DFT results

Crystal	System	Method	Remark	Result
AlP (F-43m) with Te on 6.25% of the P sites (1.5×10²¹ cm⁻³)	periodic array of neutral dopants, at the undoped r2SCAN lattice, no spin-orbit coupling	HSE06 on r2SCAN geometries	not checked against measurements	EF − EC (undoped host with the same number of electrons in jellium) 0.548 eV
Zn2SnO4 (P4122) with 12.5% of the Zn sites occupied by Al (3.1×10²¹ cm⁻³)	neutral impurity under periodic boundary conditions, site surrounded by 6 O, cell held at the undoped r2SCAN lattice, without spin-orbit coupling	HSE06 on r2SCAN geometries	not checked against measurements	EF − EC 1.973 eV
GaSb (F-43m) with S on 6.25% of the Sb sites (1.1×10²¹ cm⁻³)	periodic array of neutral dopants, at the undoped r2SCAN+rVV10 lattice, no spin-orbit coupling	r2SCAN	not checked against measurements; the Fermi level is uncertain; the sampled k-points may miss some valleys	EF − EC 0.836 eV
MgZnO2 (Pmc21) with Ga on 3.12% of the Zn sites (6.6×10²⁰ cm⁻³)	ordered alloy, periodic array of neutral dopants, at the undoped r2SCAN lattice, no spin-orbit coupling	r2SCAN	not checked against measurements	Fermi level relative to the conduction band minimum in the rigid-band model of the undoped host with the same number of electrons 0.752 eV; N(EF) of the undoped host with rigid bands filled to the same electron concentration 1.6e+21 per eV per cm³
MgZnO2 (Pmc21) with Cl on 3.12% of the O sites (1.3×10²¹ cm⁻³)	ordered alloy, periodic array of neutral dopants, site beside 2 Mg and 2 Zn, at the undoped r2SCAN lattice, site symmetry m, no spin-orbit coupling	TASK on r2SCAN geometries	not checked against measurements; another form is close in energy, and other methods may prefer it	Fermi level relative to the conduction band minimum in the rigid-band model of the undoped host with the same number of electrons 1.021 eV; N(EF) of the undoped host with rigid bands filled to the same electron concentration 2.3e+21 per eV per cm³
InN (space group P6_3mc) doped with 4.5×10²⁰ cm⁻³ of Si replacing 1.39% of the In atoms	periodic neutral impurities, r2SCAN lattice of the undoped host, spin-orbit coupling neglected	LAK on r2SCAN geometries	not checked against measurements	Fermi level relative to the conduction band minimum in the rigid-band model of the undoped host with the same number of electrons 1.178 eV; N(EF) of the undoped host with rigid bands filled to the same electron concentration 1e+21 per eV per cm³
InAlP2 (P-4m2) with Te on 1.56% of the P sites (3.4×10²⁰ cm⁻³)	ordered alloy, periodic array of neutral dopants, at the undoped r2SCAN lattice, no spin-orbit coupling	LAK on r2SCAN geometries	not checked against measurements; the sampled k-points may miss some valleys	EF − EC 0.165 eV
wurtzite CdSe (P63mc) with an In-for-Cd substitution level of 2.78%, 4.9×10²⁰ per cm³	ordered neutral dopants, r2SCAN+rVV10 lattice parameters of the pristine host, spin-orbit coupling neglected	LAK on r2SCAN geometries	not checked against measurements	Fermi level relative to the conduction band minimum in the rigid-band model of the undoped host with the same number of electrons 1.016 eV; N(EF) of the undoped host with rigid bands filled to the same electron concentration 1.1e+21 per eV per cm³
titanium-doped Zn2SnO4 (P4122) with Ti substituting on 3.12% of Zn sites (7.7×10²⁰ cm⁻³)	neutral impurity under periodic boundary conditions, site surrounded by 6 O, cell held at the undoped r2SCAN lattice, without spin-orbit coupling	TASK on r2SCAN geometries	not checked against measurements	Fermi level relative to the conduction band minimum in the rigid-band model of the undoped host with the same number of electrons 0.888 eV; N(EF) of the undoped host with rigid bands filled to the same electron concentration 1.6e+21 per eV per cm³
BP (F-43m) with S on 1.56% of the P sites (6.7×10²⁰ cm⁻³)	periodic array of neutral dopants, at the undoped r2SCAN lattice, no spin-orbit coupling	HSE06 on r2SCAN geometries	not checked against measurements	EF − EC 0.194 eV
Te-substituted AlAs (F-43m, As-site dopant fraction 6.25%, dopant concentration 1.4×10²¹ cm⁻³)	periodic neutral impurities, r2SCAN lattice of the undoped host, spin-orbit coupling neglected	HSE06 on r2SCAN geometries	not checked against measurements	Fermi level relative to the conduction band minimum in the rigid-band model of the undoped host with the same number of electrons 0.499 eV; N(EF) of the undoped host with rigid bands filled to the same electron concentration 5e+21 per eV per cm³
BN in the cubic F-43m structure with 3.12% of the B atoms replaced by Ge (2.7×10²¹ cm⁻³)	periodic neutral impurities, r2SCAN lattice of the undoped host, spin-orbit coupling neglected	r2SCAN	not checked against measurements	EF − EC 0.735 eV